## Ag2CuCoO4 (P2/m)
r2SCAN+U results
energy of formation: -0.76 eV per atom

## Pt8Ca2P (P-6m2)
r²SCAN results
energy of formation: -0.74 eV per atom

## MgCu2GeSe4 (I-4)
r2SCAN+rVV10 results
energy of formation: -0.56 eV per atom

## FeMn3Ge2 (Ibam)
r²SCAN results
energy of formation: -0.16 eV per atom

## K2P (R-3m)
r2SCAN+rVV10 results
energy of formation: -0.41 eV per atom

## LiCuAl2Te4 (I-4)
r²SCAN results
energy of formation: -0.63 eV per atom

## marcasite-type OsP2 (Pnnm)
r2SCAN+rVV10 results
energy of formation: -0.61 eV per atom
observed: formation enthalpy -33 kcal/mol (298 K)

## Sc2GeTe4 (C2/m)
r²SCAN results
energy of formation: -1.00 eV per atom

## CdBi4Te7 (P-3m1)
optB86b-vdW results
energy of formation: -0.24 eV per atom

## Pt8U (I4/mmm)
r²SCAN results
energy of formation: -0.44 eV per atom

## Nb3LaO9 (C2/m)
r²SCAN results
energy of formation: -3.12 eV per atom

## Sc2Ni3Ir (R-3m)
r²SCAN results
energy of formation: -0.63 eV per atom

## BiScCa (I4/mmm)
r2SCAN+rVV10 results
energy of formation: -0.84 eV per atom

## NbCaO4 (P-1)
r²SCAN results
energy of formation: -2.88 eV per atom

## V7SnSr16O32 (C2/m)
HSEsol results
energy of formation: -2.94 eV per atom

## Mg9Cu4 (I4/mmm)
r²SCAN results
energy of formation: -0.03 eV per atom